* Ca2TeF2 (P-3m1, no. 164): LDA (remark: doubtful) ε(0) 10.7
* K3Na2AuO2Te (P-4m2, no. 115): PBEsol ε(0) 12.4
* TiO2 (titanium dioxide) (P6_3/mmc, no. 194), external pressure of 6 GPa: PBEsol ε(0) 6.2 [observed: TiO2 (rutile, P42/mnm) at ambient pressure: static permittivity = 173 (single crystal, along the principal crystal axis)]
* InGaZnO4 (IGZO) (R3m, no. 160): PBEsol (remark: doubtful) ε(0) 11.3